Computed values

compound & space group & case & method & remark & electronic density of states near the Fermi level (within about 0.2 eV) [states/eV per atom] \\
\hline
MgPd$_6$Ga$_8$(0001) surface & R$\bar{3}$ & film thickness 10.3 Å & HSE06 & doubtful & 0.251 \\